DFT results

r2SCAN with HSE06 band edges gives Sr vacancy in α-Sr3(PO4)2 (space group R-3m) (site 6c at 0 0 0.21, in the growth that favours it most) (remark: further charges may be stable) a formation energy with Fermi level at valence band top (charge -1) of 3.67 eV and a formation energy with Fermi level at valence band top (charge -2) of 5.35 eV.
r2SCAN+rVV10 with HSE06 band edges gives $\mathrm{Se_{Te}}$ in Cd$_2$TeSe (space group P$\bar{4}$m2) (in the growth that favours it most) a formation energy with Fermi level at valence band top (charge 0) of -0.04 eV.
r2SCAN with HSE06 band edges predicts that interstitial S in YIn3S6 (space group P21/m) (in the growth that favours it most) has a formation energy with Fermi level at valence band top (charge +2) of -0.28 eV, a formation energy with Fermi level at valence band top (charge +1) of 0.73 eV, a formation energy with Fermi level at valence band top (charge 0) of 1.44 eV and a formation energy with Fermi level at valence band top (charge -2) of 5.57 eV.
r2SCAN with HSE06 band edges predicts that F on O's site in GaGeO3 (space group P-31m) (in the growth that favours it most) has a formation energy with Fermi level at valence band top (charge +1) of -1.51 eV and a formation energy with Fermi level at valence band top (charge -1) of 5.09 eV.
r2SCAN with HSE06 band edges predicts that $\mathrm{v_{Ga}}$ in Ga$_8$As$_7$P (space group F$\bar{4}$3m) (site 16e at 0.13 0.13 0.13, in the growth that favours it most) has a formation energy with Fermi level at valence band top (charge -2) of 3.83 eV and a formation energy with Fermi level at valence band top (charge -3) of 4.56 eV.
r2SCAN+rVV10 with HSE06 band edges predicts that $\mathrm{In_{Ga}}$ in CuAu-I ordered GaInAs$_2$ (in the growth that favours it most) has a formation energy with Fermi level at valence band top (charge 0) of -0.05 eV.
r2SCAN with HSE06 band edges gives $\mathrm{Na_{Ca}}$ in orthorhombic SnCa$_2$ (site 4c at 0.16 0.25 0.57, in the growth that favours it most) a formation energy with Fermi level at valence band top (charge 0) of 0.13 eV and a formation energy with Fermi level at valence band top (charge -1) of 0.14 eV.
r2SCAN with HSE06 band edges gives $\mathrm{F_{S}}$ in Al$_2$Cu$_2$Se$_3$S (space group C2) (in the growth that favours it most) (remark: further charges may be stable) a formation energy with Fermi level at valence band top (charge +1) of 0.90 eV, a formation energy with Fermi level at valence band top (charge -1) of 4.63 eV and a formation energy with Fermi level at valence band top (charge -3) of 10.43 eV.
r2SCAN+rVV10 with HSE06 band edges predicts that $\mathrm{Ni_{Cu}}$ in stannite CdCu$_2$SiTe$_4$ (in the growth that favours it most) has a formation energy with Fermi level at valence band top (charge +1) of 1.08 eV, a formation energy with Fermi level at valence band top (charge 0) of 1.44 eV and a formation energy with Fermi level at valence band top (charge -1) of 2.43 eV.
r2SCAN+rVV10 with HSE06 band edges predicts that $\mathrm{v_{Hf}}$ in HfS$_2$ (space group R$\bar{3}$m) (in the growth that favours it most) (remark: further charges may be stable) has a formation energy with Fermi level at valence band top (charge +2) of 2.46 eV, a formation energy with Fermi level at valence band top (charge +1) of 3.13 eV, a formation energy with Fermi level at valence band top (charge 0) of 3.36 eV, a formation energy with Fermi level at valence band top (charge -2) of 5.45 eV and a formation energy with Fermi level at valence band top (charge -4) of 8.18 eV.
r2SCAN with HSE06 band edges gives interstitial Mg in MgSO4 (space group Cmcm) (in the growth that favours it most) (remark: further charges may be stable) a formation energy with Fermi level at valence band top (charge +2) of -4.62 eV, a formation energy with Fermi level at valence band top (charge +1) of 0.46 eV and a formation energy with Fermi level at valence band top (charge 0) of 4.84 eV.
r2SCAN with HSE06 band edges gives $\mathrm{Zn_{In}}$ in InF$_3$ (space group R$\bar{3}$c) (in the growth that favours it most) (remark: further charges may be stable) a formation energy with Fermi level at valence band top (charge 0) of 0.65 eV and a formation energy with Fermi level at valence band top (charge -1) of 4.12 eV.
r2SCAN with HSE06 band edges predicts that O on Se's site in PdSe (space group P42/mbc) (site 8g at 0.4 0.9 0.25, in the growth that favours it most) has a formation energy with Fermi level at valence band top (charge 0) of 0.85 eV.
r2SCAN with HSE06 band edges predicts that $\mathrm{O_{i}}$ in Hf$_3$Ba$_2$O$_8$ (space group C2/m) (in the growth that favours it most) (remark: further charges may be stable) has a formation energy with Fermi level at valence band top (charge 0) of 1.70 eV, a formation energy with Fermi level at valence band top (charge -1) of 4.11 eV and a formation energy with Fermi level at valence band top (charge -2) of 7.22 eV.
r2SCAN with HSE06 band edges predicts that $\mathrm{v_{H}}$ in CuNa$_2$H$_3$ (space group Cmce) (site 8f at 0 0.16 0.95, in equilibrium with the phases into which the crystal would decompose) (remark: further charges may be stable) has a formation energy with Fermi level at valence band top (charge +1) of -0.61 eV, a formation energy with Fermi level at valence band top (charge 0) of 1.14 eV and a formation energy with Fermi level at valence band top (charge -1) of 3.72 eV.
r2SCAN+rVV10 with HSE06 band edges predicts that $\mathrm{H_{i}}$ in Cd$_4$Te$_3$S (space group Pmm2) (in the growth that favours it most) has a formation energy with Fermi level at valence band top (charge +1) of 0.72 eV and a formation energy with Fermi level at valence band top (charge -1) of 2.94 eV.
r2SCAN+rVV10 with HSE06 band edges predicts that Se on S's site in GaS (space group R-3m) (in the growth that favours it most) has a formation energy with Fermi level at valence band top (charge 0) of 0.10 eV and a formation energy with Fermi level at valence band top (charge -2) of 5.23 eV.
r2SCAN+rVV10 with HSE06 band edges predicts that $\mathrm{In_{Bi}}$ in In$_2$Bi$_4$S$_9$ (space group P$\bar{3}$c1) (site 4d at 1/3 2/3 0.31, in the growth that favours it most) (remark: further charges may be stable) has a formation energy with Fermi level at valence band top (charge 0) of -0.05 eV.
r2SCAN with HSE06 band edges predicts that interstitial O in MgSn2O3 (space group Pnma) (in the growth that favours it most) (remark: further charges may be stable) has a formation energy with Fermi level at valence band top (charge 0) of 0.87 eV and a formation energy with Fermi level at valence band top (charge -2) of 3.29 eV.
r2SCAN with HSE06 band edges gives $\mathrm{Va_{V}}$ in orthorhombic VBiO$_4$ (in the growth that favours it most) (remark: further charges may be stable) a formation energy with Fermi level at valence band top (charge -3) of 10.28 eV and a formation energy with Fermi level at valence band top (charge -5) of 13.62 eV.
r2SCAN with HSE06 band edges predicts that O vacancy in Mg3(BO3)F3 (space group P63/m) (in the growth that favours it most) (remark: further charges may be stable) has a formation energy with Fermi level at valence band top (charge +2) of -4.86 eV, a formation energy with Fermi level at valence band top (charge +1) of -1.47 eV, a formation energy with Fermi level at valence band top (charge 0) of 2.48 eV, a formation energy with Fermi level at valence band top (charge -1) of 9.42 eV and a formation energy with Fermi level at valence band top (charge -2) of 16.44 eV.
r2SCAN with HSE06 band edges gives $\mathrm{Ni_{Cu}}$ in argyrodite Cu$_8$SiSe$_6$ (space group Pmn2$_1$) (site 4b at 0.19 0.0 0.21, in the growth that favours it most) (remark: further charges may be stable; By its imaginary polar vibration the perfect crystal would distort at 0 K, and these numbers are for the undistorted form) a formation energy with Fermi level at valence band top (charge 0) of 0.62 eV and a formation energy with Fermi level at valence band top (charge -1) of 1.63 eV.
r2SCAN+rVV10 with HSE06 band edges predicts that $\mathrm{v_{Te}}$ in AlCd$_2$AgTe$_4$ (space group I$\bar{4}$2m) (in the growth that favours it most) has a formation energy with Fermi level at valence band top (charge +2) of 1.36 eV, a formation energy with Fermi level at valence band top (charge 0) of 2.42 eV, a formation energy with Fermi level at valence band top (charge -1) of 3.93 eV, a formation energy with Fermi level at valence band top (charge -2) of 5.19 eV and a formation energy with Fermi level at valence band top (charge -3) of 7.90 eV.
r2SCAN+rVV10 with HSE06 band edges gives O on N's site in C8H8Cu2N8 (space group P21/c) (site 4e at 0.06 0.2 0.72, in equilibrium with the phases into which the crystal would decompose) a formation energy with Fermi level at valence band top (charge +1) of -0.17 eV, a formation energy with Fermi level at valence band top (charge 0) of 2.22 eV and a formation energy with Fermi level at valence band top (charge -1) of 6.12 eV.